DFT results

Compound & Symmetry & Case & Functional & Surface formation energy [J/m2] \\
\hline
ScZn$_2$ & P6$_3$/mmc & (11$\bar{2}$3) slab & r²SCAN & 1.50 \\
MgTe & I-43m & (110) surface & r2SCAN+rVV10 & 0.34 \\
Ru$_2$OBr$_2$Cl$_4$ & Cm & (001) slab & r2SCAN+rVV10 & 0.14 \\
U$_5$Co$_3$Ni & P3m1 & (0001) slab & r²SCAN & 1.50 \\
YZr$_2$NbFe$_8$ & P$\bar{4}$m2 & (001) slab & r2SCAN+rVV10 & 2.27 \\
Fr4MnCl6 & I4/mmm & (001) surface, no spin & r2SCAN+U+rVV10 & 0.14 \\
Fe4Rh3Ir9 & Pm-3m & (100) surface & r²SCAN & 2.77 \\
HfSb & P2$_1$3 & (210) slab & r²SCAN & 1.21 \\
ordered LaSb$_{0.75}$As$_{0.25}$ & Pm$\bar{3}$m & (100) slab & r2SCAN+rVV10 & 0.67 \\
MnSnO$_4$ & P2$_1$/c & (010) slab & r2SCAN+U & 1.43 \\
Co$_2$Al$_2$Si & P$\bar{3}$m1 & (0001) slab, non-spin-polarized & r²SCAN & 1.99 \\
TaNiAs & Pnma & (210) slab, non-spin-polarized & r²SCAN & 1.43 \\